Computed values

rhombohedral Sr3MgIr8 (R3m, No. 160) by DFT-r2SCAN -> width of the hyperbolic frequency range 0.00 eV, interband ε2 averaged over 800–2500 nm 56
tetragonal HfTi4N4 (I4/m, No. 87) by DFT-r2SCAN -> width of the hyperbolic frequency range 0.00 eV, interband ε2 averaged over 800–2500 nm 39
Ag3Zn5 (Cmmm) by DFT-r2SCAN -> width of the hyperbolic frequency range 0.00 eV, interband ε2 averaged over 800–2500 nm 21
orthorhombic Ba2RhPdBi4 (Amm2, No. 38) by r²SCAN+rVV10 -> width of the hyperbolic frequency range 0.00 eV, interband ε2 averaged over 800–2500 nm 31